Calculated properties

Compound	Case	Theory	Remark	Result
La,Al-codoped polar orthorhombic (Pca2_1) HfO2 with La on 6.25% and Al on 6.25% of the cation sites and compensating vacancies on 3.12% of the O sites	zero external stress, single Hf28La2Al2O62 SQS cell, lowest-lying free (unconstrained) switching path found, 32-f.u. cell	r2SCAN+rVV10	not checked against measurements; the polar phase is strongly distorted; the path passes a structure below both polar states	activation barrier for ferroelectric switching 9.6 meV per formula unit
ZrO2:Al (Pca2₁, 6.25% cation-site substitution, 1.56% of O sites vacant for charge balance)	(001) film, -2% biaxial strain, Zr30Al2O63 SQS cell, homogeneous polarization switching via the tetragonal phase	r2SCAN+rVV10	not checked against measurements	activation barrier for ferroelectric switching 51.2 meV per formula unit; end-point energy difference of the switching path (final minus initial) at fixed dopant arrangement 43.6 meV per formula unit; ferroelectric polarization P_s along c, half of the total reversal 2P_s 50.0 μC/cm2
GaN (wurtzite), Sc content 16.7% of cation sites	(0001) epitaxial film, 0% biaxial strain, alloy modeled by one Ga40Sc8N48 SQS, polarization reversal of 48 formula units along the lowest path found without constraints	r2SCAN+rVV10	not checked against measurements	activation barrier for ferroelectric switching 104.6 meV per formula unit
polar orthorhombic (Pca21) ZrO2 with Sr on 3.12% of the cation sites and compensating vacancies on 1.56% of the O sites	stress-free, one quasi-random Zr31SrO63 cell, uniform polarization reversal with the polar and spacer layers swapping roles	DFT-r2SCAN	not checked against measurements	activation barrier for ferroelectric switching 42.1 meV per formula unit; end-point energy difference of the switching path (final minus initial) at fixed dopant arrangement 19.7 meV per formula unit; ferroelectric polarization P_s along c, half of the total reversal 2P_s 46.5 μC/cm2
polar orthorhombic (Pca21) ZrO2 with Lu on 12.5% of the cation sites and Ta on 12.5% of the cation sites	fully relaxed, one Zr24Lu4Ta4O64 SQS, uniform switching through the tetragonal P4_2/nmc structure	DFT (LDA)	not checked against measurements	activation barrier for ferroelectric switching 40.1 meV per formula unit; end-point energy difference of the switching path (final minus initial) at fixed dopant arrangement -0.6 meV per formula unit; ferroelectric polarization P_s along c, half of the total reversal 2P_s 56.5 μC/cm2
HfO2:Ca (Pca2₁, 3.12% cation-site substitution, 1.56% of O sites vacant for charge balance)	biaxially strained (+3%) (111) film, single Hf31CaO63 SQS, coherent polarization reversal by exchange of the polar and nonpolar spacer layers	HSE06 on r2SCAN+rVV10 geometries	not checked against measurements; may be too low, as this method's own top may lie elsewhere; another path to the same state is lower	activation barrier for ferroelectric switching 19.7 meV per formula unit
GaN (wurtzite), Yb content 33.3% of cation sites	zero external stress, single Ga32Yb16N48 SQS cell, lowest-lying free (unconstrained) switching path found, 48-f.u. cell	r2SCAN+rVV10	not checked against measurements	activation barrier for ferroelectric switching 66.4 meV per formula unit
GaN (wurtzite), Y content 33.3% of cation sites	(0001) film, +1% biaxial strain, Ga32Y16N48 SQS cell, homogeneous polarization switching via the h-BN-like structure	r2SCAN+rVV10	not checked against measurements	activation barrier for ferroelectric switching 288.8 meV per formula unit; end-point energy difference of the switching path (final minus initial) at fixed dopant arrangement -0.2 meV per formula unit
Zn and Si co-doped wurtzite AlN (8.33% and 8.33% of cation sites, respectively)	(0001) film, +3% biaxial strain, Al40Zn4Si4N48 SQS cell, homogeneous polarization switching via the h-BN-like structure	DFT-PBEsol	not checked against measurements	activation barrier for ferroelectric switching 215.8 meV per formula unit; end-point energy difference of the switching path (final minus initial) at fixed dopant arrangement 0.8 meV per formula unit; ferroelectric polarization P_s along c, half of the total reversal 2P_s 121.2 μC/cm2
HfO2:Al (Pca2₁, 12.5% cation-site substitution, 3.12% of O sites vacant for charge balance)	zero external stress, single Hf28Al4O62 SQS cell, lowest-lying free (unconstrained) switching path found, 32-f.u. cell	DFT-PBEsol	not checked against measurements; a more distorted form of the stress-free polar phase is lower	activation barrier for ferroelectric switching 69.2 meV per formula unit
wurtzite Al0.75Sc0.25N with In on 4.17% of the cation sites	stress-free, one quasi-random Al34Sc12In2N48 cell, lowest unconstrained path found for polarization reversal in 48 formula units	DFT-PBEsol	not checked against measurements	activation barrier for ferroelectric switching 72.4 meV per formula unit
HfO2:Yb (Pca2₁, 12.5% cation-site substitution, 3.12% of O sites vacant for charge balance)	fully relaxed, one Hf28Yb4O62 SQS, uniform switching through the tetragonal P4_2/nmc structure	DFT-r2SCAN	not checked against measurements	activation barrier for ferroelectric switching 41.2 meV per formula unit; end-point energy difference of the switching path (final minus initial) at fixed dopant arrangement 32.5 meV per formula unit; ferroelectric polarization P_s along c, half of the total reversal 2P_s 38.2 μC/cm2
AlN (wurtzite), In content 50% of cation sites	zero external stress, single Al24In24N48 SQS cell, lowest-lying free (unconstrained) switching path found, 48-f.u. cell	HSE06 on r2SCAN+rVV10 geometries	not checked against measurements	activation barrier for ferroelectric switching 89.0 meV per formula unit
wurtzite ZnO with Mg on 33.3% of the cation sites	(0001) film at -3% biaxial strain, one quasi-random Zn32Mg16O48 cell, uniform polarization reversal through the layered hexagonal structure	DFT-PBEsol	not checked against measurements	activation barrier for ferroelectric switching 332.1 meV per formula unit; end-point energy difference of the switching path (final minus initial) at fixed dopant arrangement -0.1 meV per formula unit
wurtzite GaN with Zn on 4.17% of the cation sites and Ta on 2.08% of the cation sites	stress-free, one quasi-random Ga45Zn2TaN48 cell, uniform polarization reversal through the layered hexagonal structure	r2SCAN+rVV10	not checked against measurements	activation barrier for ferroelectric switching 443.6 meV per formula unit; end-point energy difference of the switching path (final minus initial) at fixed dopant arrangement 0.7 meV per formula unit; ferroelectric polarization P_s along c, half of the total reversal 2P_s 133.1 μC/cm2
GaN (wurtzite), Nd content 16.7% of cation sites	zero external stress, single Ga40Nd8N48 SQS cell, lowest-lying free (unconstrained) switching path found, 48-f.u. cell	DFT-r2SCAN	not checked against measurements	activation barrier for ferroelectric switching 76.1 meV per formula unit
polar orthorhombic (Pca21) Hf0.5Zr0.5O2 with Sc on 6.25% of the cation sites and compensating vacancies on 1.56% of the O sites	(001) film at +3% biaxial strain, one quasi-random Hf15Zr15Sc2O63 cell, uniform polarization reversal with oxygen crossing the cation planes, through Pbcm	r2SCAN+rVV10	not checked against measurements	activation barrier for ferroelectric switching 157.7 meV per formula unit; end-point energy difference of the switching path (final minus initial) at fixed dopant arrangement 3.2 meV per formula unit; ferroelectric polarization P_s along c, half of the total reversal 2P_s 71.8 μC/cm2
polar orthorhombic (Pca21) Hf0.5Zr0.5O2 with Gd on 6.25% of the cation sites and compensating vacancies on 1.56% of the O sites	(111) film at 0% biaxial strain, one quasi-random Hf15Zr15Gd2O63 cell, uniform polarization reversal with oxygen crossing the cation planes, through Pbcm	DFT-r2SCAN	not checked against measurements	activation barrier for ferroelectric switching 154.6 meV per formula unit; end-point energy difference of the switching path (final minus initial) at fixed dopant arrangement 4.2 meV per formula unit; ferroelectric polarization P_s along c, half of the total reversal 2P_s 67.4 μC/cm2
wurtzite AlN with Zn on 12.5% of the cation sites and Mo on 4.17% of the cation sites	stress-free, one quasi-random Al40Zn6Mo2N48 cell, lowest unconstrained path found for polarization reversal in 48 formula units	DFT-r2SCAN	not checked against measurements	activation barrier for ferroelectric switching 81.7 meV per formula unit
HfO2:Ba (Pca2₁, 3.12% cation-site substitution, 1.56% of O sites vacant for charge balance)	(111) epitaxial film, +3% biaxial strain, alloy modeled by one Hf31BaO63 SQS, polarization reversal of 32 formula units along the lowest path found without constraints	r2SCAN+rVV10	not checked against measurements; the path passes a structure below both polar states	activation barrier for ferroelectric switching 21.6 meV per formula unit
GaN (wurtzite), In content 16.7% of cation sites	0 GPa, one Ga40In8N48 quasirandom supercell, spatially uniform +P to −P switching through P6_3/mmc	DFT-PBEsol	not checked against measurements	activation barrier for ferroelectric switching 439.3 meV per formula unit; end-point energy difference of the switching path (final minus initial) at fixed dopant arrangement 0.1 meV per formula unit; ferroelectric polarization P_s along c, half of the total reversal 2P_s 128.6 μC/cm2
La,Ti-codoped polar orthorhombic (Pca2_1) Hf0.5Zr0.5O2 with La on 6.25% and Ti on 3.12% of the cation sites and compensating vacancies on 1.56% of the O sites	fully relaxed, one Zr15Hf14La2TiO63 SQS, uniform switching through the tetragonal P4_2/nmc structure	DFT (LDA)	not checked against measurements	activation barrier for ferroelectric switching 30.9 meV per formula unit; end-point energy difference of the switching path (final minus initial) at fixed dopant arrangement 8.4 meV per formula unit; ferroelectric polarization P_s along c, half of the total reversal 2P_s 49.6 μC/cm2
ZrO2:In (Pca2₁, 6.25% cation-site substitution, 1.56% of O sites vacant for charge balance)	zero external stress, single Zr30In2O63 SQS cell, lowest-lying free (unconstrained) switching path found, 32-f.u. cell	DFT (LDA)	not checked against measurements	activation barrier for ferroelectric switching 24.5 meV per formula unit
Hf0.5Zr0.5O2:La (Pca2₁, 6.25% cation-site substitution, 1.56% of O sites vacant for charge balance)	(001) epitaxial film, -3% biaxial strain, alloy modeled by one Hf15Zr15La2O63 SQS, polarization reversal of 32 formula units along the lowest path found without constraints	DFT (LDA)	not checked against measurements; the path passes a structure below both polar states	activation barrier for ferroelectric switching 24.1 meV per formula unit
polar orthorhombic (Pca21) Hf0.5Zr0.5O2 with Ge on 3.12% of the cation sites and uncompensated vacancies on 1.56% of the O sites	stress-free, one quasi-random Zr16Hf15GeO63 cell, uniform polarization reversal with oxygen crossing the cation planes, through Pbcm	DFT-PBEsol	not checked against measurements	activation barrier for ferroelectric switching 144.5 meV per formula unit; end-point energy difference of the switching path (final minus initial) at fixed dopant arrangement 1.1 meV per formula unit; ferroelectric polarization P_s along c, half of the total reversal 2P_s 68.3 μC/cm2
cerium-doped ZrO2 in the polar Pca2_1 phase, Ce on 6.25% of cation sites	(001) film, 0% biaxial strain, Zr30Ce2O64 SQS cell, homogeneous polarization switching via the tetragonal phase	DFT-r2SCAN	not checked against measurements	activation barrier for ferroelectric switching 33.7 meV per formula unit; end-point energy difference of the switching path (final minus initial) at fixed dopant arrangement 2.6 meV per formula unit; ferroelectric polarization P_s along c, half of the total reversal 2P_s 48.8 μC/cm2
Ca and Ta co-doped wurtzite GaN (16.7% and 8.33% of cation sites, respectively)	zero external stress, single Ga36Ca8Ta4N48 SQS cell, lowest-lying free (unconstrained) switching path found, 48-f.u. cell	DFT (LDA)	not checked against measurements	activation barrier for ferroelectric switching 83.5 meV per formula unit
tin-doped Hf0.5Zr0.5O2 in the polar Pca2_1 phase, Sn on 6.25% of cation sites	zero external stress, single Hf15Zr15Sn2O64 SQS cell, lowest-lying free (unconstrained) switching path found, 32-f.u. cell	DFT-PBEsol	not checked against measurements	activation barrier for ferroelectric switching 56.0 meV per formula unit
HfO2:Mg (Pca2₁, 3.12% cation-site substitution, 1.56% of O sites vacant for charge balance)	(001) film, 0% biaxial strain, Hf31MgO63 SQS cell, homogeneous polarization switching via the tetragonal phase	r2SCAN+rVV10	not checked against measurements; the tetragonal structure is distorted	activation barrier for ferroelectric switching 70.6 meV per formula unit; end-point energy difference of the switching path (final minus initial) at fixed dopant arrangement 9.4 meV per formula unit; ferroelectric polarization P_s along c, half of the total reversal 2P_s 50.2 μC/cm2
AlN (wurtzite), Sc content 25% of cation sites	(0001) epitaxial film, -3% biaxial strain, alloy modeled by one Al36Sc12N48 SQS, polarization reversal of 48 formula units along the lowest path found without constraints	DFT-PBEsol	not checked against measurements	activation barrier for ferroelectric switching 83.7 meV per formula unit
polar orthorhombic (Pca21) HfO2 with Gd on 12.5% of the cation sites and compensating vacancies on 3.12% of the O sites	stress-free, one quasi-random Hf28Gd4O62 cell, uniform polarization reversal with oxygen crossing the cation planes, through Pbcm	DFT-r2SCAN	not checked against measurements	activation barrier for ferroelectric switching 187.2 meV per formula unit; end-point energy difference of the switching path (final minus initial) at fixed dopant arrangement 26.9 meV per formula unit; ferroelectric polarization P_s along c, half of the total reversal 2P_s 69.9 μC/cm2
polar orthorhombic (Pca21) HfO2 with Al on 6.25% of the cation sites and compensating vacancies on 1.56% of the O sites	(001) film at -3% biaxial strain, one quasi-random Hf30Al2O63 cell, lowest unconstrained path found for polarization reversal in 32 formula units	DFT (LDA)	not checked against measurements; the path passes a structure below both polar states	activation barrier for ferroelectric switching 40.0 meV per formula unit